Simulation summary

Q: What does HSE06 + one-dimensional multiphonon theory give for the V_Si defect in zinc-blende Si0.5Ge0.5 (chemically ordered alloy, total spin moment of 1 μ_B in the +1 charge state and 0 μ_B in the 0 charge state) (remark: the spin is unsure; a lower electronic state was found; such values missed their lab check badly, and real capture can be far faster)?
A: The direct NMP hole capture cross section, 450 K, charge state 0 is 2.7e-14 cm².